Computed values

According to r2SCAN+rVV10, monoclinic Ta7Se2S in No. 12 has a volume per atom of 18.0 Å³/atom.
At the r2SCAN+rVV10 level, Li4Bi3SbSe8 in R-3m shows a volume per atom of 23.7 Å³/atom.
According to r2SCAN+rVV10, monoclinic Ca2AgGaTe4 in No. 11 has a volume per atom of 31.1 Å³/atom.
At the HSE06 level, orthorhombic NaAlZrO4 in No. 62 shows a volume per atom of 12.2 Å³/atom.
At the HSE06 level, rhombohedral Ni2FeTaO6 in No. 146 shows a volume per atom of 10.5 Å³/atom.
At the r2SCAN+rVV10 level, BaCdSe2 in Pnma shows a volume per atom of 29.6 Å³/atom.
According to r2SCAN, cubic CuV2O4 in No. 227 has a volume per atom of 10.3 Å³/atom.
At the HSE06 level, Zn2TiON2 in P63mc shows a volume per atom of 11.9 Å³/atom.
According to r2SCAN, trigonal WRe2N in No. 156 has a volume per atom of 12.5 Å³/atom.
According to r2SCAN, tetragonal TiW4 in No. 139 has a volume per atom of 15.9 Å³/atom.
According to r2SCAN, Li7Sr8Mg3Ga8Al14N31 in P1 has a volume per atom of 12.0 Å³/atom.
According to PBE0, tetragonal zinc fluoroberyllate in No. 141 has a volume per atom of 10.0 Å³/atom.
According to r2SCAN, tetragonal ThTeS in No. 129 has a volume per atom of 27.3 Å³/atom.
According to r2SCAN, tetragonal ZnH4As2O8 in No. 122 has a volume per atom of 13.0 Å³/atom.
According to LDA, orthorhombic Zr7N8 in No. 42 has a volume per atom of 12.2 Å³/atom.
According to r2SCAN, monoclinic Pt17Ge9 in No. 8 has a volume per atom of 15.9 Å³/atom.